| crystal | space group | system | theory | remark | result |
|---|---|---|---|---|---|
| an adatom of O on free-standing monolayer 2H-MoTe2 | - | - | HSE | the same atoms are lower as another defect; such sites, shapes and spins missed their lab check | total magnetic moment (spin only) in charge state 0 0.0 μ_B; d(O–Te) to the nearest neighbour at q = 0 1.82 Å; Δz of O above the outermost atomic plane (q = 0) 1.60 Å; Bader charge of the O atom in charge state 0 -1.07 e; d(O–Te) to the nearest neighbour at q = -1 1.82 Å; Δz of O above the outermost atomic plane (q = -1) 1.55 Å |
| amorphous Al2O3 with 7.2 OH per nm² | - | surface O atom (bonded to 3 Al; accepting an H bond from O; 2.9 Å below the adsorbate-free surface's top heavy atom) beside reacted CF3COOH (split into C2F3O2 (on Al) and H (on O)), coverage 0.90 per nm² | r2SCAN+rVV10 | one small patch, and a learned potential made the glass; the surface is metastable, as it has a lower form; other products may be lower | d_min(O–Al) 1.81 Å; longest O-Al bond distance 1.90 Å; hydrogen-bond distance to the H of the donor O–H group 1.61 Å |
| gaseous InF2(C2H4) | - | name: (ethylene)difluoroindium | ωB97M-V//ωB97X-D3(BJ) | not checked against measurements | adiabatic electron affinity for forming the anion as weakly bound fragments 2.98 eV |
| amorphous In-Ga-Zn oxide (In:Ga:Zn = 4:1:1) | - | In atom (neighbours O at 2.04, 2.07, 2.10, 2.23 and 2.30 Å; nearest metal Ga at 3.26 Å; 2.69 Å from the defect) at interstitial H (charge 0; as H on metal; nearest metals In at 2.2 Å, In at 2.6 Å, Ga at 2.6 Å, In at 2.7 Å and In at 3.0 Å) | HSE06 on r2SCAN geometries | a learned potential made the glass; the structure isn't a minimum in HSE06; this method's Ga and In couplings were 30 to 70% too small in two measured radicals; the isotropic part lacks core polarization; this form is never the stable one in HSE06 | a_iso(¹¹⁵In) -61.5 MHz; principal value of A(¹¹⁵In) with the smallest magnitude -59.8 MHz; second-strongest principal hyperfine coupling to the indium-115 nucleus -61.0 MHz; principal value of A(¹¹⁵In) with the largest magnitude -63.7 MHz |
| tetragonal (P42/nmc) ZrO2 with Y on 6.25% of the cation sites and Nb on 6.25% of the cation sites | - | clamped to the polar phase's (001) plane at 0% biaxial strain, in its own lowest orientation, one quasi-random Zr28Y2Nb2O64 cell | r2SCAN+rVV10 | - | effective CN of O 3.1; mean bond distance of O to its bonded neighbours 2.136 Å |
| coupled transfer of 2 e⁻ and 2 H⁺ to the [SbF2(OH)4]⁻ anion in water to form [SbF2(OH)2]⁻ plus 2 H2O | - | - | r2SCAN-D4/SMD//B3LYP-D4 with no outer waters | the same calculation in ωB97M-V/SMD missed its lab check; the method's mean absolute error on like measurements is 0.26 V | E° vs SHE 0.41 V |
| bare ruthenium(0001) | - | reaction HfCp(NMe2)3 → C11H22HfN3* + H* (by C-H scission; HfCp(NMe2)3 = (cyclopentadienyl)tris(dimethylamido)hafnium) at a full inhibitor layer of butanal (bound by butanal → C4H7O* + ½ H2; 3.8 per nm²), 1.57 nm² periodic slab model | r2SCAN+rVV10 | an unconfirmed saddle | Bader net atomic charge of the reacting Ru at the saddle point 0.03 e; Bader net atomic charge of the reacting C at the saddle point 0.57 e; Bader net atomic charge of the reacting H at the saddle point -0.19 e |
| InGaZnO4 (amorphous) | - | Zn atom (bonded to 4 O; 3.22 Å from the defect) at interstitial H (charge -1; as H on metal; nearest metals Zn at 1.6 Å, Zn at 1.8 Å, In at 2.7 Å, In at 2.7 Å and Zn at 3.2 Å) | r²SCAN | not checked against measurements; a learned potential made the glass; usually not the lowest form at this charge; includes a lasting rearrangement of the glass; without the cell's charged background, about 0.2 eV higher per unit of positive charge; with the core hole its sign may differ | Zn 1s BE shift (initial state only) vs. mean Zn BE of the defect-free film -0.15 eV; initial-state zinc 1s core-electron binding energy minus that of the same atom without the defect -0.27 eV |
| decomposition of Zn(C2H5)* to Zn* + C2H5* over Mo(110) | - | - | optB88-vdW//rev-vdW-DF2 | this method puts whole depositions too far uphill | ΔE_rxn (species adsorbed separately) -0.66 eV |
| gaseous Mo(CO)4(SMe2)⁺ | - | doublet, cation of: tetracarbonyl(dimethyl sulfide)molybdenum | ωB97X-D3(BJ) | - | highest Hirshfeld spin population among the CO ligands 0.13; Hirshfeld spin population on the dimethyl sulfide ligand 0.07 |
| Ni2Ga3 | P-3m1 | at the r2SCAN equilibrium geometry | HSE | - | average carrier speed at the Fermi level 10.3 ×10⁵ m/s |
| O interstitial in amorphous In-Zn-O (In:Zn = 1:1) | - | at a site where it rests at charge 0 as a peroxide ion, with O bonded to Zn at 2.04 Å, In at 2.21 Å, Zn at 2.27 Å, and O bonded to Zn at 2.07 Å, In at 2.17 Å, Zn at 2.28 Å | HSE06 (relaxed in HSE06) | a learned potential made the glass; not checked against measurements, and a related check on crystals missed; one site in one model | effective correlation energy U -0.40 eV |